Calculated properties

1. lithium cobalt orthosilicate (Li2CoSiO4) (space group I-4), double counting: following, kelvin: 600: PBEsol+DMFT at 600 K, paramagnetic DMFT band gap in the paramagnetic phase 5.2 eV, largest dynamically screened local magnetic moment along a single axis in the paramagnetic phase (DMFT) 2.9 μ_B, maximum DMFT instantaneous local moment √⟨m_z²⟩ 2.89 μ_B